{"formula": "Mn1 Ta3", "sg": "Pm-3n, #223", "case": "neutral Mn vacancy (V(Mn)), supercell of 32 atoms, under manganese-rich conditions", "xc": "r2SCAN-L", "remark": "doubtful: it includes the strain energy of another functional's geometry", "E_form [eV]": 3.20}
{"formula": "Ge1 Si6 Sn1", "sg": "P3m1, #156", "case": "neutral Ge-on-Sn antisite defect (Ge(Sn)), relative to the pure elements, supercell of 32 atoms", "xc": "DFT (PBEsol)", "E_form [eV]": -0.50}
{"formula": "Sr2PtAuN", "sg": "P4/mmm", "case": "neutral Au vacancy, 30-atom cell, from the pure elements", "xc": "PET-OMat-S (machine-learned potential)", "E_form [eV]": 1.25}
{"formula": "TiNbAlN", "sg": "P-6m2", "case": "neutral Ti vacancy, 32-atom cell, from the pure elements", "xc": "r2SCAN meta-GGA", "E_form [eV]": 3.10}